Computed values

Formula, Space group, Case, Theory, Remark, Result
CsHO, Pnma, "(100) surface, 6.6 Å film", HSE06, -, E_vac − E_CBM 0.69 eV
Ag3 Cs1 F6, P1, "mercury at the silver position (site 1 of 3), substitution level 1/9", vdW-DF-cx, doubtful, net spin magnetic moment per cell 0.000 μ_B; largest local magnetic moment (spin contribution) 0.000 μ_B